Calculated properties

## Al2PSb (R3m), +1.5% uniaxial strain along [0001]
MACE-MPA-0 (machine-learned potential) results
remark: without LO-TO splitting
highest Γ-point phonon frequency: 409 cm-1

## LaCo2In2B (P4/mmm)
HSE06 results
remark: doubtful; without LO-TO splitting
highest Γ-point phonon frequency: 435 cm-1

## TeSe3O8 (Ama2), -3% [010] uniaxial strain
PET-OMat-S+D3(BJ) (machine-learned potential) results
remark: without LO-TO splitting
highest Γ-point phonon frequency: 861 cm-1

## ordered Mg0.5Hg0.5S (Pmn21), constrained to the MgHgSe2 lattice
HISS results
remark: without LO-TO splitting
highest Γ-point phonon frequency: 342 cm-1

## BaMgZnGa2 (I-4m2), +1% [110] uniaxial strain
HSE06 results
remark: without LO-TO splitting
highest Γ-point phonon frequency: 225 cm-1

## Hf4PdPt3Ge4 (P-43m), constrained to the Ti4PdPt3Ge4 lattice
r2SCAN results
remark: without LO-TO splitting
highest Γ-point phonon frequency: 253 cm-1

## gamma-MoC (P-6m2), -2% biaxial strain in the (0001) plane
PET-OMAD-S (machine-learned potential) results
remark: without LO-TO splitting
highest Γ-point phonon frequency: 609 cm-1

## ScPd2Cu (I4/mmm)
PBEsol results
remark: without LO-TO splitting
highest Γ-point phonon frequency: 230 cm-1